First-principles data

m-HfO$_2$, substitutional N on the O site complexed with substitutional N on the O site, O sites with 3 Hf ligands, mean bond length 2.08 Å, and 3 Hf ligands, mean bond length 2.08 Å, net spin moment 1 μB when the charge is +3 and 2 μB when it is +2, metastable geometry at charge +3 / HISS (remark: it has rearranged away from the named sites; the spin is unsure; the host also self-traps holes; such barriers missed their lab check, and real ones can be far lower) / classical hole-capture energy barrier from the crossing of the configuration-coordinate curves, initial charge +2: 0.16 eV / Marcus activation energy for hole capture by the defect in charge state +2: 0.13 eV
reaction Ru(dmbd)(CO)3* → Ru(CO)3* + dmbd* on Al-terminated RuAl(100) precovered with 1.9 CH3CH(CH2)CH3 per nm², 1.61 nm² cell, dmbd: 2,3-dimethylbutadiene / harmonic transition-state theory on r2SCAN+rVV10//rev-vdW-DF2 (remark: the same calculation in rev-vdW-DF2 missed its lab check on clean surfaces' barriers; DFT didn't follow the whole path; may be too fast, as any rise to the separated fragments isn't counted) / log10 of the forward rate constant in s⁻¹ at 200 °C: 9.0 / log10 of the forward rate constant in s⁻¹ at 300 °C: 9.8 / log10 of the forward rate constant in s⁻¹ at 400 °C: 10.3
Ge(111), with one H on each top Ge atom, etch step (*Ge)GeH2F + H2O(g) → *GeH + GeH2F(OH)(g) (H2O breaking the last Ge-Ge back bond), 1.25 nm² cell / RPBE//r2SCAN+rVV10 (remark: not checked against measurements) / adsorption energy E$_{ads}$ before reaction (negative = exothermic): 0.06 eV / energy of the separated products relative to the separated reactants: 0.07 eV / energy of the adsorbed products relative to the separated reactants: 0.21 eV / E$_{des}$ of the gaseous product: -0.14 eV
bare rutile GeO2(110), reaction Ge* + 4 HCOOH(g) → Ge vacancy holding 4 H + Ge(HCOO)4(g) at a top Ge atom (originally bonded to 5 O), 1.43 nm² cell / rev-vdW-DF2//r2SCAN+rVV10 (remark: r2SCAN+rVV10 missed its lab check on which materials etch; sensitive to the slab's thickness) / overall reaction energy, normalized per atom removed: -1.14 eV
ZnEt2 adsorbed on bare β-Si3N4(10-10), coverage 0.76 per nm², reacted: split into ZnC2H5 (on N) and C2H5 (on Si), 1 Zn-C bond opened / rev-vdW-DF2//r2SCAN+rVV10 (remark: not checked against measurements; other products may be lower) / energy change on reactive adsorption of the gas-phase molecule (negative if exothermic): -4.75 eV
CH$_3$CH$_2$OH* dissociation into CH$_3$CHOH* + H* on the Rh(111) surface at an acac coverage of 1.9 nm⁻², 1.57 nm² cell, acac: acetylacetonate / harmonic transition-state theory on RPBE//rev-vdW-DF2 (remark: the reactant is unbound in this method, so this means little) / log10 of the forward rate constant in s⁻¹ at 200 °C: 3.2 / log10 of the forward rate constant in s⁻¹ at 300 °C: 4.9 / log10 of the forward rate constant in s⁻¹ at 400 °C: 6.0
clean alpha-Al$_2$O$_3$ (1$\bar{1}$02), ordered monolayer of the carboxylic acid C13H26O2 (R-COOH → RCOO* + H*, R = dodecyl, H* on a surface anion) / optB88-vdW on rev-vdW-DF2 geometries (remark: this kind of calculation missed its lab check) / packing density with the lower energy per molecule (2.74 vs. 4.11): 4.11 molecules/nm²
amorphous indium zinc oxide with an atomic In:Zn ratio of 1:3, undefected / r2SCAN ΔSCF (remark: such values missed their lab check; a learned potential made the glass) / highest value over 7 quenched samples of the change in the mean O 1s less Zn 2p binding-energy difference relative to crystalline ZnO: -0.44 eV / 1σ variation of the shift in mean ΔBE(O 1s − Zn 2p) across 7 quenched models: 0.05 eV
gas-phase ligand exchange Mo(CH2CHCH2)Cp(CO)2 + Al(C2H5)3 → Mo(C2H5)Cp(CO)2 + Al(CH2CHCH2)(C2H5)2 / PBE0-D3(BJ)//ωB97X-D3(BJ) (remark: not checked against measurements) / molar reaction enthalpy Δ$_r$H at T = 298 K: 84.3 kJ mol⁻¹
zincblende Si$_{0.5}$Ge$_{0.5}$, substitutional P on the Si site complexed with substitutional B on the Ge site, chemically ordered alloy, defect charge 0, point group C_3v / r²SCAN / length of the P–B bond at the defect center in a supercell of 64 lattice sites with single-k-point sampling: 2.091 Å / net spin magnetic moment: 0 μB
Si dangling bond (backed by two Si and one O) with added SH near the interface of SiO2 on Si0.75Ge0.25(001) strained to Si, z = 0.8 Å into Si$_{0.75}$Ge$_{0.25}$, with z = 0 at interface 2 / r²SCAN (remark: one site in one model; shallow levels aren't counted; a lower structure may be missing) / charge state stable throughout the band gap of Si$_{0.75}$Ge$_{0.25}$: 0.00 e
ordered Hf$_{0.5}$Zr$_{0.5}$O$_2$ [Pc, monoclinic], substitutional W on the Hf site complexed with substitutional Al on the Zr site, polar orthorhombic phase, Hf and Zr in alternate (001) planes, charge -1, spin 1, about C1 symmetry, nucleus: Al with 6 O at 1.89 to 2.08 Å, part of the defect, 3.19 Å from the atom with the most spin / PBEsol on HSE06 geometries (remark: the isotropic part lacks core polarization) / isotropic ²⁷Al HFCC: 14.1 MHz / ²⁷Al anisotropic hyperfine constant b (A∥ = a + 2b): 0.73 MHz
amorphous-phase Ga$_2$O$_3$, reaction Ga-O + H2S → Ga-SH + H-O of one molecule with one Ga-O bond, attack at the Ga of one GaO4 unit, 1.88 Å bond taken as typical, leaving O shared by 3 Ga at 123° and 136° to this bond / r2SCAN on r2SCAN+rVV10 geometries (remark: the same calculation in r2SCAN+rVV10 missed its lab check on reaction energies; a learned potential made the glass; other bonds change too; the search is unsure in glasses with a metal; the molecule falls apart with no barrier; includes a lasting rearrangement of the glass) / reaction energy relative to the gas-phase molecule and the pristine glass (negative = exothermic): 2.48 eV
pristine Cu(100), O atom (bonded to N, and to Cu of the surface) of intact adsorbed N2O, surface coverage 0.99 nm⁻² / PBEsol ΔSCF on r2SCAN+rVV10 geometries (remark: not checked against measurements; at best metastable, as a reacted form is lower) / O 1s binding energy shift relative to O bonded to N in gas-phase N$_2$O (work function of the adsorbate-free surface added): -6.77 eV
MgF2(110), reaction Mg* + 2 F* + Htfac(g) → Mg vacancy + MgF(tfac)(g) + HF(g) (tfac = trifluoroacetylacetonate) at a top Mg atom (originally bonded to 5 F), 1.58 nm² cell / HSE06-D3(BJ)//r2SCAN+rVV10 (remark: r2SCAN+rVV10 missed its lab check on which materials etch) / overall reaction energy, normalized per atom removed: 5.06 eV
gaseous Ir(SiH3), name: (silyl)iridium / binary-encounter-Bethe (BEB) theory on G0W0 levels//ωB97X-D3(BJ) (remark: not checked against measurements) / maximum total electron-impact ionization cross section: 13.0 Å² / electron kinetic energy at the ionisation cross-section peak (E$_{peak}$): 60 eV
GaN, substitutional Pt on the Ga site, charge +1, spin 1, about Cs symmetry, nucleus: Ga with 4 N at 1.94 to 1.95 Å, 3.28 Å from the atom with the most spin, mean of 2 alike / HSE (remark: the ground state is unsure; rough, as it's sensitive to the k-mesh; the isotropic part lacks core polarization) / ⁶⁹Ga A-tensor eigenvalue of least magnitude: -8.43 MHz / intermediate-magnitude principal value of the ⁶⁹Ga hyperfine tensor: -10.9 MHz / gallium-69 hyperfine parameter along the principal axis of strongest coupling: -12.9 MHz
a Wulff-shaped particle of α-PbO2-type (Pbcn) TiO2, with water at a chemical potential of -1.5 eV from a free molecule's energy at 0 K, from bulk and surface energies alone / r2SCAN+rVV10 (remark: this method missed its lab check; probably wrong, as the bulk phases come out in the wrong order) / equivalent sphere diameter above which it is more stable than the rutile (P42/mnm) phase (at that phase's density): 20 nm
reaction Ru(Me-amd)2(CO)2* → Ru(CH3NC(CH3)NCH2)(Me-amd)(CO)2* + H* on Ru(10-15) precovered with 5.9 O per nm², 1.69 nm² cell, Me-amd: N,N'-dimethylacetamidinate / harmonic transition-state theory on optB88-vdW//rev-vdW-DF2 (remark: the same calculation in rev-vdW-DF2 missed its lab check on clean surfaces' barriers; the layer rearranges into a higher form than its reference, and a lower one may exist; the search may have missed a lower arrangement of the layer; may be too fast, as any rise to the separated fragments isn't counted) / log10 of the forward rate constant in s⁻¹ at 200 °C: 2.3 / log10 of the forward rate constant in s⁻¹ at 300 °C: 4.2 / log10 of the forward rate constant in s⁻¹ at 400 °C: 5.5 / log₁₀ of the reaction probability per gas-surface collision at 300 °C, without blocking by the layer: 0.0
amorphous-phase In$_2$O$_3$, reaction In-O + NH3 → In-NH2 + H-O of one molecule with one In-O bond, site: one bond selected for low TS energy, length: 2.1 Å, attacked In neighbours: 5 O, leaving O neighbours: 4 In, angles to the bond at O: 109°, 122°, 123° / r2SCAN+rVV10 (remark: this method missed its lab check on reaction energies; a learned potential made the glass; other bonds change too; the search is unsure in glasses with a metal; includes a lasting rearrangement of the glass) / change in Gibbs free energy on reaction at 1 bar per gaseous species and 25 °C: 1.18 eV / change in Gibbs free energy on reaction at 1 bar per gaseous species and 400 °C: 1.84 eV / change in Gibbs free energy on reaction at 1 bar per gaseous species and 900 °C: 2.68 eV
the aqueous cleavage of the Si-Ge bond of SiH-Ge at a corner of a ten-atom cage cut from silicon and capped with H, as on a (111) face, with Si elsewhere (a cluster model of SiGe) by HF, 3 further explicit waters, etchant at 1 mol/L, associative path / r2SCAN-D4/SMD//B3LYP-D4 (remark: this method missed its lab check; rough, as its top isn't a saddle; ωB97M-V's barriers for Ge and SiGe are far above those from measured etch rates) / free energy of activation ΔG$_{act}$ (25 °C, max. rise from reactants or any prior minimum): 113.4 kJ mol⁻¹ / log₁₀(k$_{TST}$/s⁻¹) per bond (25 °C, [etchant] = 1 M): -7.1
tantalum atom replacing sulfur in a free-standing 2H-MoS$_2$ monolayer / r2SCAN+rVV10 / most stable charge state for E$_F$ at midgap: 1 e
tetragonal BaTiO$_3$, substitutional Pd on the Ti site / G0W0 from r2SCAN + r2SCAN relaxation energies (remark: the perfect host is probably unstable at 0 K; less sure for a partly filled d or f shell; the host's gap is unsure; not converged with the cell's size; not checked against measurements) / (-/0) defect level above the top of the valence band: 1.65 eV
reaction HfCpCl3* + SiH3* → HfCpCl2* + SiH3Cl* on Si-terminated HfSi(210) (axes b < c < a) / harmonic transition-state theory on optB88-vdW//rev-vdW-DF2 (remark: the same calculation in rev-vdW-DF2 missed its lab check on barriers) / base-10 logarithm of the per-site forward rate constant in s⁻¹ at 200 °C and unit coverages: 4.2 / base-10 logarithm of the per-site forward rate constant in s⁻¹ at 300 °C and unit coverages: 5.7 / base-10 logarithm of the per-site forward rate constant in s⁻¹ at 400 °C and unit coverages: 6.8 / 300 °C reverse rate constant per site at unit coverages, log10(k/s⁻¹): 6.5
threefold-coordinated Si atom bonded to two Si and one O, close to the HfSiO$_4$/Si(001) interface, 0.7 Å into the Si from interface 1, the upper (001) face of Si against HfSiO4, total charge 0, reaction: Si• + HF → Si-F + H / RPBE + transition-state theory with a kT/h prefactor (remark: one path at one site in one model; the released atom ends up bonded, not free; not checked against measurements) / log₁₀ of the forward reaction rate (s⁻¹) including zero-point energy at 125 °C: 4.5 / log₁₀ of the forward reaction rate (s⁻¹) including zero-point energy at 400 °C: 8.2 / log10(k$_{rev}$/s⁻¹) with zero-point energy correction at 125 °C: -5.5 / log10(k$_{rev}$/s⁻¹) with zero-point energy correction at 400 °C: 2.2
a-In–Ga–Zn–O with cation ratio In:Ga:Zn = 1:2:1, Ga atom (bonded to 4 O at 1.80 to 1.92 Å) (the higher in coupling of 2 such), melt-quench model no. 5, without defects / r2SCAN with semicore states (remark: such values missed their lab check; a learned potential made the glass) / ⁷¹Ga quadrupole coupling constant (C_Q): 24.7 MHz
AlI3 adsorbed on Al-terminated Al3Ti(110) precovered with 15.0 F per nm², 1.4 nm² cell / optB88-vdW//rev-vdW-DF2 (remark: the same calculation in rev-vdW-DF2 missed its lab check on clean surfaces; the surface itself rearranges; it may split as it lands; the layer has a lower arrangement that the search missed; may include a further rebuilding of the surface) / adsorption energy, with more negative values meaning stronger binding: -1.30 eV
initially bare Si(111), with adatoms and rest atoms (2×2), after adsorbing 7.8 HCl per nm², removal of one surface atom as SiCl2(g), 1.53 nm² cell / rev-vdW-DF2//r2SCAN+rVV10 (remark: not checked against measurements; a rebuilt layer, which a real surface needn't reach; an upper bound) / energy of removal at the most favourable site found, using surface ligands where any are needed: 1.42 eV
bare Co(0001), Si atom (in SiH2; bonded to 2 H, and to 3 Co of the surface) of the adsorbed product of the step SiH2Cl* → SiH2* + Cl* (earlier: SiH2Cl2 dissociates at its bond to Cl), coverage 1.19 per nm² / r2SCAN on r2SCAN+rVV10 geometries (remark: the product may have lower forms) / atoms-in-molecules (AIM) charge on Si in the ground state: 1.30 e / net Bader charge of the core-ionized silicon atom, core-hole charge included: 0.22 e / adsorbate's uptake of Bader electrons in response to core ionisation (overstates the charge transfer): 1.45
amorphous Ga-Zn oxide (Ga:Zn = 1:1), O atom (bonded to 1 Ga and 2 Zn; 2.74 Å from the defect) at an O vacancy holding one H (charge -1; as H on metal; the missing O was bonded to 2 Ga and 2 Zn; nearest metals Ga at 1.7 Å, Zn at 2.1 Å, Ga at 2.3 Å, Zn at 2.4 Å and Zn at 2.8 Å) / r²SCAN (remark: such values missed their lab check; a learned potential made the glass; it may ionize in a larger cell; metals trap two of the electrons) / ¹⁷O quadrupole coupling constant (C_Q): 4.53 MHz / asymmetry η$_Q$ of the quadrupole coupling tensor: 0.84
V_As near the Al$_2$O$_3$/As-terminated GaAs(001) interface, GaAs side of interface 1 (upper As-terminated (001) face, against Al$_2$O$_3$), 0.7 Å deep, coordinated by 2 Al + 2 Ga / HSE (remark: one site in one model; one charge is only metastable; includes a wider rearrangement of the stack; the defect moves or rebonds away from this site; the carrier is trapped on other atoms nearby; this method missed its lab check; includes rebonding) / vertical charge transition level above the GaAs VBM (charge -2 → -1): 0.30 eV / E$_{relax}$ after vertical transition (-2 → -1): 1.27 eV / mass-weighted displacement ΔQ between charge states -1 and -2: 34.3 amu^½ Å
SiO$_2$/4H-SiC (polar faces), C atom (bonded to 1 C at 1.58 Å and 3 Si at 1.91 to 1.95 Å; 1.7 Å from the defect's centre; 3.2 Å into the 4H-SiC from the interface at the C face (000-1) of 4H-SiC) at a Si vacancy (charge +1; spin moment 1 μB; 3.8 Å into the 4H-SiC from the interface at the C face (000-1) of 4H-SiC) in a stack / HSE (remark: one small model of the interface; atoms move off their sites) / IAO-derived net atomic charge q(C) in the ground state: -0.75 e